AgCu4I5 (I-4) / r2SCAN meta-GGA / modulus of rigidity: 13 GPa / modulus of elasticity: 34 GPa
CoFe$_{2}$Ge (Cmcm, No. 63) / r2SCAN meta-GGA / modulus of rigidity: 51 GPa / modulus of elasticity: 137 GPa